crystal & case & functional & remark & C_Q (e²qQ/h) of ¹⁷O [MHz] \\
\hline
low-density non-crystalline InGaZnO$_{4}$ (mass density 5.53 g/cm³) & O atom (bonded to 1 In, 1 Ga and 2 Zn; to 1 In, 1 Ga and 1 Zn without the defect; 2.87 Å from the defect) at an O vacancy holding one H (charge -1; as H on metal; the missing O was bonded to 2 In, 1 Ga and 1 Zn; nearest metals Zn at 1.6 Å, In at 2.0 Å, In at 2.7 Å, Ga at 3.3 Å and Zn at 3.4 Å) & HSE06 on r2SCAN geometries & such values missed their lab check; a learned potential made the glass; metals trap two of the electrons, and in HSE06 such forms are almost never as stable as charge +1; includes a lasting rearrangement of the glass & -3.47 \\